At the r2SCAN+rVV10 with independent particles and G0W0's gap, where absorption reaches 1 per μm level, NaGaAs4 (space group Pnma) (gap: G0W0, wavelength: 589, thickness: 30) shows an absorption onset (α = 1 μm⁻¹) of 1.17 eV.
According to r2SCAN+U with independent particles and HSE06's gap, where absorption reaches 1 per μm, hexagonal vanadium monoxide (space group #194) (gap: HSE06, wavelength: 589, thickness: 500) (remark: by direct transitions alone, 0.30 eV above the indirect gap) has an absorption onset (α = 1 μm⁻¹) of 3.50 eV.
At the r2SCAN+rVV10 with independent particles and HSE06's gap, where absorption reaches 1 per μm level, orthorhombic CaNb₂O₄ (space group #57) (remark: by direct transitions alone, 0.22 eV above the indirect gap) shows an absorption onset (α = 1 μm⁻¹) of 2.38 eV.
According to r2SCAN with independent particles and HSE06's gap, where absorption reaches 1 per μm, rock-salt magnesium selenide (remark: by direct transitions alone, 0.90 eV above the indirect gap) has an absorption onset (α = 1 μm⁻¹) of 3.55 eV.
At the r2SCAN with independent particles and HSE06's gap, where absorption reaches 1 per μm level, GdAu3O6 (space group I41/a) (gap: HSE06, wavelength: 589, thickness: 500) (remark: 0.39 eV above the gap) shows an absorption onset (α = 1 μm⁻¹) of 3.29 eV.
At the r2SCAN+U with independent particles and r2SCAN+U's gap, where absorption reaches 1 per μm level, monoclinic CuFeKO₈P₂ (space group #14) (remark: by direct transitions alone, 0.04 eV above the indirect gap) shows an absorption onset (α = 1 μm⁻¹) of 1.74 eV.
According to r2SCAN+rVV10 with independent particles and HSE06's gap, where absorption reaches 1 per μm, monoclinic K₈Pr₆S₁₂Se₃ (space group #3) (remark: by direct transitions alone, 0.28 eV above the indirect gap) has an absorption onset (α = 1 μm⁻¹) of 1.92 eV.
According to r2SCAN+U with independent particles and r2SCAN+U's gap, where absorption reaches 1 per μm, orthorhombic ferric oxide (space group #33) (remark: by direct transitions alone, 0.22 eV above the indirect gap) has an absorption onset (α = 1 μm⁻¹) of 2.43 eV.
At the r2SCAN+U with independent particles and r2SCAN+U's gap, where absorption reaches 1 per μm level, monoclinic Ca₂FeO₆Os (space group #14) (gap: own, wavelength: 589, thickness: 50) shows an absorption onset (α = 1 μm⁻¹) of 1.31 eV.
At the r2SCAN+rVV10 with independent particles and HSE06's gap, where absorption reaches 1 per μm level, hexagonal indium monosulfide (space group #186) shows an absorption onset (α = 1 μm⁻¹) of 1.65 eV.
At the r2SCAN+U with independent particles and r2SCAN+U's gap, where absorption reaches 1 per μm level, monoclinic La₅O₁₂W₂ (space group #12) (remark: 0.38 eV above the gap) shows an absorption onset (α = 1 μm⁻¹) of 1.40 eV.
At the r2SCAN with independent particles and G0W0's gap, where absorption reaches 1 per μm level, trigonal Ca₃LiMg₅P₅S (space group #156) (remark: by direct transitions alone, 0.91 eV above the indirect gap) shows an absorption onset (α = 1 μm⁻¹) of 3.49 eV.
According to r2SCAN with independent particles and HSE06's gap, where absorption reaches 1 per μm, tetragonal GaInO₂ (space group #140) (remark: by direct transitions alone, 0.38 eV above the indirect gap) has an absorption onset (α = 1 μm⁻¹) of 1.58 eV.
According to r2SCAN+U with independent particles and r2SCAN+U's gap, where absorption reaches 1 per μm, perovskite manganese metastannate (space group #62) (remark: 0.80 eV above the gap) has an absorption onset (α = 1 μm⁻¹) of 2.42 eV.
According to r2SCAN+U with independent particles and r2SCAN+U's gap, where absorption reaches 1 per μm, orthorhombic CuDyO₃ (space group #62) (remark: by direct transitions alone, 0.14 eV above the indirect gap) has an absorption onset (α = 1 μm⁻¹) of 1.21 eV.
At the r2SCAN with independent particles and HSE06's gap, where absorption reaches 1 per μm level, Be4Si11H21 (space group P-1) (remark: by direct transitions alone, 0.34 eV above the indirect gap) shows an absorption onset (α = 1 μm⁻¹) of 3.46 eV.